When the La_Zn defect in magnesium zinc oxide (MgZnO2) [Pmc2_1] (ordered alloy) is calculated with r2SCAN, the shortest La–O separation, defect charge +1 is 2.26 angstrom and the La off-site displacement, q = +1 is 0.06 angstrom.